crystal	system	functional	remark	out-of-plane polar cation–anion displacement in cation layer 13 [Å]	out-of-plane polar cation–anion displacement in cation layer 14 [Å]	out-of-plane polar cation–anion displacement in cation layer 15 [Å]	out-of-plane polar cation–anion displacement in cation layer 16 [Å]	out-of-plane polar cation–anion displacement in cation layer 17 [Å]
shorted TiN/KNbO₃/TiN ferroelectric capacitor (tetragonal P4mm film, all layers (001)-oriented)	17 cation planes thick, ending in KO, rock-salt TiN strained to fit the film, started as one domain, polarity named as it started, planes counted from the interface that the polarization points away from	r2SCAN+rVV10	not checked against measurements; the electrode is strained by up to 6.0%; the film split into two opposed domains, so its polarization and field are only means	-0.08	-0.15	-0.13	-0.19	-0.38